Calculated properties

According to r2SCAN+rVV10, a two-dimensional crystal of AgCoCl3 (Cmc21, #36) (1L nanosheet) (remark: not the ground state) has a magnetization M of 0.6 μB per atom.
According to r2SCAN meta-GGA, a (110)-oriented WMo2Co2 surface (I4mm, #107) (film thickness 10.9 Å) has a magnetization M of 0.5 μB per atom.
According to HSE06 hybrid DFT, a (001)-oriented film of NiPt (~8 Å thick, outermost Ni replaced by Fe) has a magnetization M of 1.3 μB per atom.
According to r2SCAN meta-GGA, a (11-20)-oriented film of Fe6Co (approx. thickness: 10 Å, orientation: {321} (parent cubic basis), substitution: Mn for outermost Fe) has a magnetization M of 2.7 μB per atom.
At the HSE06 hybrid DFT level, Co3Cu4Ni (Pm, #6) shows a magnetization M of 0.8 μB per atom.
According to HSE06 hybrid DFT, a (10-10)-oriented RuCoNi2 surface (R-3m, #166) (film thickness 4.4 Å) has a magnetization M of 1.4 μB per atom.
According to r2SCAN+D3(BJ), the (110) surface of Ba2LaRhO6 (Fm-3m) (12.0 Å film) has a magnetization M of 0.2 μB per atom.
At the GGA-PBEsol level, Mn2PAs (Pmn21, #31) shows a magnetization M of 0.7 μB per atom.